First-principles data

GGA-PBEsol gives rhombohedral CoAg2Al2 [R3m] (collinear AFM, moments changing sign from one (11-20) plane to the next) a crystallographic density D_x of 7.433 g cm⁻³ and an average nearest-neighbour interatomic distance of 2.602 Å.
r²SCAN predicts that Pb4SnS3Se2 [I4/mmm] (+2.4% biaxial strain in the (110) plane) has a lattice parameter a of 4.310 Å, a cell length c of 30.86 Å, a crystallographic density D_x of 6.965 g cm⁻³, an average nearest-neighbour interatomic distance of 2.972 Å, a minimum first-shell distance around Sn of 3.004 Å and a longest Sn bond length in the first coordination shell of 3.091 Å.
BEEF-vdW gives L12 VPd3 a theoretical E_gap of 0.00 eV.
SG4 predicts that rhombohedral Sn2Si5C6Ge [R3m] (under an applied pressure of 7.5 GPa) has a D(E) averaged from about 0.4 eV below to about 0.4 eV above E_F of 0.099 states/eV per atom.
PET-OMAD-S+D3(BJ) (machine-learned potential) gives Al2SeS [P21/m] (remark: without LO-TO splitting) a top zone-centre optical mode of 475 1/cm.
PBEsol+DMFT predicts that orthorhombic MoRu2Al6 [Fmmm] has a largest lasting magnetic moment of any d shell in the paramagnetic regime of 0.334 μ_B, a max. d-shell μ_inst of 1.696 μ_B and a mass enhancement m*/m of 1.153.
r²SCAN predicts that MgLa2CrO6 [R-3] (+0.8% biaxial strain in the (0001) plane) has a lattice parameter a of 5.574 Å, a cell length c of 13.22 Å, a crystallographic density D_x of 6.304 g cm⁻³, an average nearest-neighbour interatomic distance of 2.036 Å, a minimum first-shell distance around O of 1.922 Å and a longest O bond length in the first coordination shell of 2.044 Å.
PET-OMAD-S (machine-learned potential) predicts that trigonal BaCd2P2 [P-3m1] (+3% (11-20) biaxial strain, out-of-plane dimension fixed) has a strain energy of 16.76 meV per atom and an average in-plane normal stress (+ tensile, − compressive) of 3.377 GPa.
PET-OMAD-S (machine-learned potential) predicts that rhombohedral ordered InP0.2As0.8 [R-3m] has a K_0 of 68 GPa.
BLYP predicts that rhombohedral Sr2LaTaO6 [R-3] has a V/N of 16.0 Å³ per atom.
DFT-LDA predicts that hexagonal Ti4AlC2S [P-6m2] has a V/N of 12.6 Å³ per atom.
r²SCAN predicts that orthorhombic TaNbMn2Cr2 [Imm2] (in the unit cell of TaNbV2Cr2) (remark: doubtful) has a D(E) averaged from about 0.2 eV below to about 0.2 eV above E_F of 0.967 states/eV per atom, a spin polarization near the Fermi level of 27.46 % and a largest atomic spin magnetic moment of 2.561 μ_B.
r²SCAN gives tetragonal Ac2CrAlO6 [P4/mmm] (remark: not the ground state) a K_0 of 199 GPa.
SCAN gives monoclinic Pb5Te2I6 [C2/m] (remark: doubtful: it includes the strain energy of another functional's geometry) a formation energy per atom of -0.67 eV atom⁻¹.
GGA-PBEsol predicts that monoclinic MgGaF5 [C2/c] (-2.4% isotropic strain within the (100) plane) has an effective mass of electrons of 0.56 m0.
r²SCAN gives monoclinic Mn2Au4Cu3 [C2/m] a net spin moment of 0.97 μ_B/atom.
r²SCAN predicts that cubic MgZrCo2 [Fm-3m] has a D(E) averaged from about 0.2 eV below to about 0.2 eV above E_F of 0.297 states/eV per atom, a ⟨v_F⟩ of 3.338 10⁵ m/s, a G_Hill of 83.05 GPa, a Hill Young's modulus E_H of 208.9 GPa, an elastic constant C11 of 248.0 GPa and an elastic constant C12 of 91.83 GPa.
PET-MAD-S 1.6 (machine-learned potential) gives corundum-type indium sulphide (strained +3.6% in shear between [11-20] and [1-100]) a strain energy of 2.383 meV per atom and a stress in shear of 0.973 GPa.
HSE predicts that CsAsCl6 [F-43m] (on the lattice of CsVCl6) has an effective mass of electrons of 0.83 m0.
r²SCAN gives monoclinic HfPdNi2Si4 [Pm] (uniaxial strain ε = +1.2% along [001]) (remark: doubtful: it relaxed to a cell whose proportions differ from the given one's by over 8%) a V/N of 13.8 Å³ per atom.
rMS-RPBEl gives NiAl2Cu3 [Pmmm] (remark: doubtful: it includes the strain energy of another functional's geometry) a formation energy per atom of -0.34 eV atom⁻¹.
GGA-PBEsol predicts that cubic NbW2 [Fd-3m] has a V/N of 17.2 Å³ per atom.
vdW-DF-cx predicts that HfOI2 [R3m] (at 1.5 GPa) has a theoretical E_gap of 1.05 eV.
PET-OMAD-S (machine-learned potential) predicts that orthorhombic CdHg4S3Te2 [Imm2] has a V/N of 28.7 Å³ per atom.
rSCAN predicts that tetragonal Co5Ru4 [I4/mmm] (in the unit cell of Co5Pt4) has a D(E) averaged from about 0.2 eV below to about 0.2 eV above E_F of 0.893 states/eV per atom, a spin polarization near the Fermi level of -19.02 % and a largest atomic spin magnetic moment of 2.007 μ_B.
GGA-PBEsol predicts that monoclinic Bi2InO4F [C2/m] has a strong-absorption onset (α = 10 μm⁻¹) of 3.306 eV, a reflectance R at λ = 589 nm of 21.37 %, a refractive index at a wavelength of 589 nm of 2.720, an extinction coefficient κ (λ = 589 nm) of 0.002, a refractive index at a wavelength of 193 nm of 2.115 and an extinction coefficient κ (λ = 193 nm) of 1.686.
WC predicts that cubic HfZrNiCo [F-43m] has a D(E) averaged from about 0.2 eV below to about 0.2 eV above E_F of 1.020 states/eV per atom and a ⟨v_F⟩ of 3.602 10⁵ m/s.
GGA-PBEsol gives orthorhombic Mo4Pd3Pt [Fmm2] a V/N of 14.7 Å³ per atom.
r²SCAN gives orthorhombic LiUFe4Sb4 [Cmmm] a theoretical E_gap of 0.00 eV.
r²SCAN gives orthorhombic KNi4O5F [Cmmm] a net spin moment of 0.45 μ_B/atom.
DFT-LDA gives cubic Ag4SnBi [F-43m] a K_0 of 96 GPa.
GGA-PBEsol gives MgCu2-type erbium dialuminide (+0.8% isotropic strain within the (001) plane) a net spin moment of 0.83 μ_B/atom. Experiment gives unstrained ErAl2 (C15, Fd-3m) a saturation moment per atom of 2.37 μB.